Computed values

DFT (LDA) predicts that CaPZn (space group C2/m, monoclinic) (+1% uniaxial strain along [010]) has an E_strained − E_unstrained of 0.421 meV per atom and a σ_uniaxial (tensile > 0) of 0.749 GPa.